First-principles data

| formula | symmetry | system | method | remark | result |
|---|---|---|---|---|---|
| AcCN2F | P21/m | (010) surface, 6.2 Å film | DFT (r2SCAN) | - | calculated band gap E_g 3.88 eV |
| YScSb2 | - | (001)-oriented film, about 8 Å thick ({110} on the underlying cubic axes), with P for the outermost Sb | DFT (PBEsol) | - | valence band maximum below the vacuum level 3.56 eV |
| UAs | Pm-3m | (110) surface, 12.2 Å film | DFT (PBEsol) | - | density of states N(E) averaged over approximately E_F ± 0.2 eV 2.463 states/eV per atom; spin polarization near the Fermi level 83.58 % |
| L11 PtCu | R-3m | Pb substituting for Cu, 1 in 16 | DFT (PBEsol) | - | ΔE_sub 0.77 eV |
| Ca2NiAgC | P4/mmm, no. 123 | Li substituting for Ni (Li(Ni)), 12.5% Li | DFT (r2SCAN) | - | cell length a 5.143 Å; c lattice constant 3.644 Å; avg. dopant–NN distance (2 neighbors) 1.982 Å; volume change per atom 0.977 % |
| ordered Cs0.5Rb0.5Cd0.5Hg0.5Sb | P3m1, no. 156 | neutral missing Rb atom (V(Rb)), 24-atom cell, from the pure elements | DFT (PBEsol) | - | E_form 2.19 eV |
| V7Sn | I4/mmm | (100) surface, 6.4 Å film | hybrid DFT (HSE06) | - | calculated band gap E_g 0.00 eV |
| TiCoAl2 | R-3m, no. 166 | (11-20) facet, 5.5 Å film | DFT (PBEsol) | - | surface energy σ 1.73 J/m^2 |
| Sn2AsTe | R-3m, no. 166 | (11-20) facet, 8.4 Å film | WC | - | WF 4.67 eV |
| SrMg2AsP | Cmmm, no. 65 | - | DFT (PBEsol) | - | Hill-averaged shear modulus G_H 13.51 GPa; Hill-averaged Young's modulus 36.97 GPa; ν (Hill average) 0.368; longitudinal wave velocity of the polycrystalline aggregate 4.302 km s⁻¹; transverse sound velocity v_t of the polycrystalline aggregate 1.963 km s⁻¹; θ_D^el 231.8 K |
| CdHgS2 | P-4m2 | - | HISS | - | calculated band gap E_g 1.56 eV |
| YIr2GaSi | P4/nmm | (100) surface, 10.2 Å film | OFR2 | - | calculated band gap E_g 0.00 eV |
| PtPd14Cu | Amm2, no. 38 | - | DFT (PBEsol) | - | density of states N(E) averaged over approximately E_F ± 0.4 eV 1.628 states/eV per atom |
| NiAuSn4 | P4/mmm, no. 123 | - | DFT (r2SCAN) | - | E_f -0.06 eV per atom |
| TiNb2Mo | Fm-3m, no. 225 | (110) facet, 9.1 Å film | DFT (LDA) | - | density of states N(E) averaged over approximately E_F ± 0.2 eV 1.475 states/eV per atom |
| ZrTi6Sn2Si2 | R3m, no. 160 | - | DFT (PBEsol) | - | density of states N(E) averaged over approximately E_F ± 0.4 eV 0.998 states/eV per atom; energy relative to the composition-weighted average of ZrTi6Sn4 and ZrTi6Si4 in their R-3m forms 46.14 meV per atom |
| ZrSe2I2 | P-1, no. 2 | - | BEEF-vdW | - | m_h* (harmonic average over directions) 1.392 m₀ |
| BaPdP | P-6m2, no. 187 | neutral missing P atom (V(P)), 24-atom cell | hybrid DFT (HSE06) | doubtful | density of states N(E) averaged over approximately E_F ± 0.4 eV 0.268 states/eV per atom |
| Sr3Sc2O5Te | P4/mmm, no. 123 | - | MACE-MPA-0 (machine-learned potential) | - | incompressibility 83 GPa |
| Hf3Zr6N | Cmc21, no. 36 | - | SevenNet-0 (machine-learned potential) | - | Hill-averaged shear modulus G_H 12.12 GPa; Hill-averaged Young's modulus 34.55 GPa; ν (Hill average) 0.426; longitudinal wave velocity of the polycrystalline aggregate 3.317 km s⁻¹; transverse sound velocity v_t of the polycrystalline aggregate 1.193 km s⁻¹; θ_D^el 145.3 K |
| K2PtSb2 | Cmcm, no. 63 | (100) facet, 13.8 Å film | SCAN+rVV10 | - | valence band maximum below the vacuum level 2.99 eV |
| BaHCl2 | P2/m | - | WC | doubtful: it includes the strain energy of another functional's geometry | E_f -1.96 eV per atom |
| Sc2RhPd | P4/mmm, no. 123 | - | DFT (r2SCAN) | - | atomic volume 17.2 A^3/atom |
| Mn2Fe4Co | R3m, no. 160 | (11-20) facet, 6.1 Å film | r2SCAN+rVV10 | doubtful: it includes the strain energy of another functional's geometry | surface energy σ 2.38 J/m^2 |